Simulation summary

Crystal; Symmetry; System; Functional; ε∞ (scissor-corrected to the HSE06 gap); Total (electronic + ionic) dielectric constant with the gap shifted to that of HSE06
TeS2 (tellurium disulfide); C2; carriers: electrons; PBEsol, with the gap widened to HSE06's; 8.6; 10.9